Computed values

| compound | space group | case | method | remark | result |
|---|---|---|---|---|---|
| HfO2 (Pca2₁) | - | (111)-oriented layer strained biaxially by -3%, whole-crystal polarization flip by way of the tetragonal polymorph | LDA | not checked against measurements; the tetragonal structure is distorted | switching barrier 49.8 meV per formula unit; spontaneous polarization (half the charge switched along c) 62.5 μC/cm² |
| gaseous Hf(GeH3)Cl2 | - | name: dichloro(germyl)hafnium | ωB97M-V//ωB97X-D3(BJ) | not checked against measurements; a ground state's spin is unsure; spin-contaminated | adiabatic electron affinity 1.42 eV |
| loss of H from cyclo[CH2CH2CHCHCH](a) to yield CpH(a) + H(a) on Al3Ti (Al-terminated (110) surface) | - | - | harmonic transition-state theory on RPBE//rev-vdW-DF2 | - | log10 of the forward rate constant in s⁻¹ (200 °C) 2.5; log10 of the forward rate constant in s⁻¹ (300 °C) 4.4; log10 of the forward rate constant in s⁻¹ (400 °C) 5.7; log10 of the backward rate constant in s⁻¹ (300 °C, per site at unit coverages) 7.9 |
| HfO2 (polar orthorhombic Pca2₁) doped with Bi on 12.5% of the cation sublattice and charge-balanced by vacancies on 3.12% of O sites | - | zero stress, one Hf28Bi4O62 special quasirandom structure (SQS) | r2SCAN+rVV10 | - | effective coordination number of Bi 5.6; mean bond length of Bi 2.285 Å; effective coordination number of Hf 6.4; mean bond length of Hf 2.121 Å; effective coordination number of O 3.2; mean bond length of O 2.131 Å |
| clean C54-TiSi2(001) | - | reaction [C4H9O3P]H* + Hf(NMe2)4 → [C4H9O3P]Hf(NMe2)3* + HNMe2 (Hf(NMe2)4 = tetrakis(dimethylamido)hafnium) at a full inhibitor layer of butylphosphonic acid (bound by BuPO3H2 → PC4H10O3* + H*; 3.8 per nm²), less one molecule per cell,, supercell area of 1.57 nm² | r2SCAN+rVV10 | not checked against measurements; from a constrained structure, not a true saddle; the slab has a lower form; the true top may be higher | transition-state energy (relative to the separated reactants) -0.60 eV; activation barrier (from the adsorbed state) 0.31 eV |
| Hf-alloyed SrTiO3 perovskite with 1 Hf on the Ti sublattice per 4 formula units | - | (001) epilayer with -2% biaxial strain, sp. gr. P4, pseudocubic a ≤ b | GGA-PBEsol | not checked against measurements; for one orientation of the dopants; omits the quantum motion that keeps real SrTiO3 non-polar; includes local shifts around the defects | mean polar displacement of Ti along a 0.000 Å; mean polar displacement of Ti along b 0.000 Å; mean polar displacement of Ti along c 0.103 Å |
| adsorbate-free Ge(001)-(2×1) | - | reaction Si3H8(g) → SiH(SiH3)2* + H* (dissociative adsorption) at neighbouring atoms of two dimers in one row (bare Ge and bare Ge), surface supercell of 2.56 nm² | r2SCAN+rVV10 | this method missed its lab check on barriers | activation barrier (from the adsorbed state) 0.57 eV; transition-state energy (relative to the separated reactants) -0.19 eV; reverse barrier 1.56 eV; overall barrier (largest rise from any state to a later one) 0.57 eV |
| Hf0.5Zr0.5O2 (polar orthorhombic Pca2₁) doped with La on 6.25% of the cation sublattice and charge-balanced by vacancies on 1.56% of O sites | - | (001) film with ε_xx = ε_yy = +2% in the film plane, one quasirandom Hf15Zr15La2O63 supercell, monodomain, index 1 for the long axis, index 3 for the polarization direction relative to fluorite | LDA | not checked against measurements | piezoelectric constant d33,f of a clamped film (along its normal) -6.57 pm/V |
| the gas-phase dissociative ionization e⁻ + SbCl2(NHMe) → SbCl(NHMe) + Cl⁺ + 2 e⁻ | - | - | CCSD(T)//ωB97X-D3(BJ) | not checked against measurements | thermochemical threshold energy at 0 K 16.40 eV |
| In3Ni2 | P-3m1, trigonal | r2SCAN-relaxed structure | LAK | - | product ρλ of resistivity and mean free path (constant mean free path, along a) 13.5 ×10⁻¹⁶ Ω m²; product ρλ of resistivity and mean free path (constant mean free path, along c) 21.2 ×10⁻¹⁶ Ω m²; product ρλ of resistivity and mean free path (constant mean free path, from the conductivity's mean over directions) 15.3 ×10⁻¹⁶ Ω m² |
| the gas-phase dissociation SO2I2⁻ → SOI2 + O⁻ | - | - | ωB97M-V//ωB97X-D3(BJ) | not checked against measurements | dissociation energy at 0 K 6.00 eV |
| α-quartz silica | P3_221, trigonal | pair made of a N-for-O substitution and interstitial H, charge +1, spin 1/2, about C1 symmetry, nucleus: O with 2 Si at 1.59 to 1.63 Å, 2.64 Å from the atom with the most spin | HSE | - | principal ¹⁷O hyperfine value (smallest in size) -2.81 MHz; principal ¹⁷O hyperfine value (middle in size) -2.90 MHz; principal ¹⁷O hyperfine value (largest in size) -22.0 MHz; core-polarization part of the isotropic ¹⁷O hyperfine coupling 5.01 MHz |
| gas-phase NbH homolysis to Nb and H | - | - | ωB97M-V//ωB97X-D3(BJ) | not checked against measurements | bond dissociation energy at 0 K 2.67 eV |
| pair of neutral Tc and Sb atoms in vacuum | - | lowest-energy state found, with respect to the isolated atoms | scalar-relativistic MP2 | not checked against measurements | interaction energy (2.2 Å apart) -1.791 eV; interaction energy (2.4 Å apart) -1.396 eV |
| Ca-alloyed SrTiO3 perovskite with 5 Ca on the Sr sublattice per 8 formula units | - | one quasi-random cell, stress-free, space group Pm, pseudocubic axes a ≤ b ≤ c, single domain at 0 K and fixed strain | r2SCAN+rVV10 with PBEsol's Born charges and ε∞ | this method missed its lab check; the perovskite cell's tilts and polarity may come from its cation order; the cell is polar, so this may be a frozen ferroelectric's response; omits the quantum motion that keeps real SrTiO3 non-polar | permittivity between fields of ±1 MV/cm (along a) 188; polarization induced by 1 MV/cm (along a) 16.53 μC/cm²; energy density stored at 1 MV/cm (along a) 6.46 J/cm³ |
| the aqueous cleavage of the Ge-Si bond of Ge(OH)3-SiH3 (a cluster model of SiGe) by water | - | 3 further explicit waters, in pure water, associative path | LC-ωPBE-D3(BJ)/SMD//B3LYP-D4 | this method missed its lab check; the change with temperature is unreliable; ωB97M-V's barriers for Ge and SiGe are far above those from measured etch rates | log10 of the Eyring rate per bond in s⁻¹ (80 °C, in pure water) -15.4; log10 of the Eyring rate per bond in s⁻¹ (160 °C, in pure water) -11.8 |
| the gas-phase ion-pair formation e⁻ + FeBr2(CO) → FeBr2⁻ + CO⁺ + e⁻ | - | - | B2GP-PLYP-D3(BJ)//ωB97X-D3(BJ) | not checked against measurements; spin-contaminated | thermochemical threshold energy at 0 K 12.44 eV |
| amorphous Al2O3 with 7.2 F per nm² | - | reaction Al(acac)2* + F* + Hacac(g) → Al(acac)3* + HF(g) at a top Al atom (originally bonded to 2 O and 2 F), 1.11 nm² cell | HSE06-D3(BJ)//r2SCAN+rVV10 | not checked against measurements; a state may be metastable; crowded by its periodic images; one patch of a glass that a learned potential made; the surface is metastable, as it has a lower form | reaction energy of the ligand's uptake 0.51 eV |
| Si-O bond-breaking step in wet etching of Ti silicate by aqueous HF2⁻ (cluster model Si(OH)3-OTi(OH)3) | - | 3 additional explicit water molecules, 1 M etchant, associative mechanism | ωB97M-V/SMD//B3LYP-D4 | this method missed its lab check; includes the metal's uptake of water; the metal may hold too few waters; forms with a further bridge, which can be much lower, were left out | Gibbs energy of the reactant complex relative to the separated reactants (25 °C) -5.3 kJ/mol; Gibbs energy of the first transition state relative to the separated reactants (Si-F forms and H transfer, 25 °C) 44.1 kJ/mol; Gibbs energy of the intermediate relative to the separated reactants (adduct, 25 °C) 18.1 kJ/mol; Gibbs energy of the second transition state relative to the separated reactants (Si-O breaks, 25 °C) 33.0 kJ/mol; Gibbs energy of the product complex relative to the separated reactants (25 °C) 7.2 kJ/mol |
| CH3CH2C* dissociation into CH3CHC* + H* on ScSi(010) (Sc/Si termination, c < a < b setting) | - | - | harmonic transition-state theory on optB88-vdW//rev-vdW-DF2 | the same calculation in rev-vdW-DF2 missed its lab check on barriers; the program warned about an electronic state | log10 of the forward rate constant in s⁻¹ (200 °C) 7.5; log10 of the forward rate constant in s⁻¹ (300 °C) 8.4; log10 of the forward rate constant in s⁻¹ (400 °C) 9.2 |
| HF-induced splitting of Sn(OH)3-OSn(OH)3 (SnO2 model cluster) at its Sn–O bond under aqueous conditions | - | no further explicit waters, etchant at 1 mol/L, a path on which the metal first binds the new group | ωB97M-V/SMD//B3LYP-D4 | this method missed its lab check; includes the metal's uptake of water; the metal may hold too few waters; forms with a further bridge, which can be much lower, were left out | Gibbs energy of the reactant complex relative to the separated reactants (25 °C) -0.8 kJ/mol; Gibbs energy of the first intermediate relative to the separated reactants (with the bond whole and a new group other than water on the metal, 25 °C) -52.9 kJ/mol; Gibbs energy of the second transition state relative to the separated reactants (H transfer, 25 °C) 13.5 kJ/mol; Gibbs energy of the second intermediate relative to the separated reactants (with the bond whole and a new group other than water on the metal, 25 °C) -48.6 kJ/mol; Gibbs energy of the third transition state relative to the separated reactants (Sn-O breaks, 25 °C) -2.4 kJ/mol; Gibbs energy of the product complex relative to the separated reactants (25 °C) -8.3 kJ/mol |
| RuF adsorbed on Ru(0001) precovered with 5.9 N per nm² | - | 1.02 nm² cell | r2SCAN+rVV10//rev-vdW-DF2 | the same calculation in rev-vdW-DF2 missed its lab check on clean surfaces | formation energy (against Ru(s), HF(g) and H2(g)) 0.84 eV; change in adsorption energy from the clean surface (positive if weaker) 0.67 eV |
| indium phosphide (InP) | - | indium–phosphorus divacancy, lowest-energy configuration for each charge state | r²SCAN | - | transition level above valence band (+1/0) 0.09 eV; pressure coefficient of the transition level's height above the valence band (+1/0) -36 meV/GPa; pressure coefficient of the transition level's depth below the conduction band (+1/0) 121 meV/GPa |
| an O vacancy near the interface of amorphous SiO2 on amorphous InGaZnO4 | - | 1.6 Å into the amorphous SiO2 from interface 1, total charge +2, reaction: H in the O vacancy + H on a nearby anion → the vacancy + H2 | HSE | one path at one site in one model; an end point may not be fully relaxed; may include a change elsewhere in the stack; the path dips below its start; not checked against measurements | reaction energy (final less initial state) 0.86 eV |
| gas-phase dissociative electron attachment e⁻ + MoOCl(OMe) → MoOCl + OCH3⁻ | - | - | B2GP-PLYP-D3(BJ)//ωB97X-D3(BJ) | not checked against measurements | thermochemical threshold energy at 0 K 2.71 eV |
| amorphous In-Ga-Zn oxide (In:Ga:Zn = 4:2:3) | - | In atom (bonded to 6 O at 2.12 to 2.31 Å), defect-free, quenched sample 3 | HSE06 on r2SCAN geometries | such values missed their lab check, which had only other elements; a learned potential made the glass | quadrupole coupling C_Q of ¹¹⁵In 118 MHz |
| the 180° domain wall on (10-10) in R3c LiNbO3 | - | the X wall, at -3% biaxial strain across the polar axis | HSE06 on r2SCAN+rVV10 geometries | not checked against measurements | calculated band gap (of a single domain, on the supercell's k-mesh) 5.0 eV; calculated band gap (with the walls, on the supercell's k-mesh) 4.3 eV; valence band edge relative to a single domain's 0.18 eV; conduction band edge relative to a single domain's -0.59 eV |
| gas-phase ion-pair formation e⁻ + Pt(MeCp)Me3 → Pt(MeCp)Me2⁺ + CH3⁻ + e⁻ | - | - | r2SCAN-D4//ωB97X-D3(BJ) | not checked against measurements | thermochemical threshold energy at 0 K 8.79 eV |
| Mo3NiB3 | Cmcm | r2SCAN structure, axes a < b < c | LAK | - | ballistic conductance per area (across the (001) plane) 0.487 ×10¹⁵ S/m²; ballistic conductance per area (across the (100) plane) 0.490 ×10¹⁵ S/m²; ballistic conductance per area (across the (010) plane) 0.528 ×10¹⁵ S/m²; ballistic conductance per area (across the (110) plane) 0.507 ×10¹⁵ S/m²; ballistic conductance per area (across the (101) plane) 0.493 ×10¹⁵ S/m²; ballistic conductance per area (across the (011) plane) 0.538 ×10¹⁵ S/m² |
| Sc-doped wurtzite GaN with Sc on 33.3% of cation sites | - | film orientation (0001), -2% biaxial strain, Ga32Sc16N48 simulation cell, one quasi-random structure | LDA | not checked against measurements | lattice constant a 3.204 Å; lattice constant c 5.251 Å |
| ZrO2:Si (6.25 cat%) in the monoclinic P21/c phase | - | film constrained in plane to the (001) net of the polar phase, biaxially strained by -2%, own lowest-energy orientation, alloy modeled by one Zr30Si2O64 SQS | HSE06 on r2SCAN+rVV10 geometries | not checked against measurements; the monoclinic phase is strongly distorted | calculated band gap (counting any defect levels) 5.6 eV |
| Si dangling bond (backed by two Si and one Ge) with added H near the interface of HfO2/SiO2 on Si0.75Ge0.25(001) strained to Si | - | depth 0.5 Å in Si0.75Ge0.25 from interface 1, upper Si0.75Ge0.25(001)/SiO2 interface | HSE | one site in one model; a lower structure may be missing; this method missed its lab check | passivation reaction energy (negative if exothermic) exchanging atoms with H2 molecules (Fermi level at mid-gap of Si0.75Ge0.25) -1.20 eV |